crystal	symmetry	functional	remark	ΔH_mix relative to Zr₂PtGe₂ (C2/m) and Ta₂PtGe₂ (C2/m) [meV atom⁻¹]
monoclinic PtTaZrGe₂	Cm	PBEsol	doubtful: the cell and its end members may not have kept one structure	17.25